Computed values

Formula	Symmetry	Case	Method	Remark	Change in formation energy per unit tensile biaxial strain in the (001) plane for charge state -1 with the Fermi level at the valence band maximum [meV/%]	First derivative of the defect formation energy with respect to tensile strain, [100] uniaxial stress, q = -1, Fermi level pinned at the top of the valence band [meV/%]
monoclinic ZrO2	P21/c	F on O's site next to Ti on Zr's site, in its lowest form at each charge	r2SCAN	the supercell may bias an open shell's anisotropy; not checked against measurements	-32	-49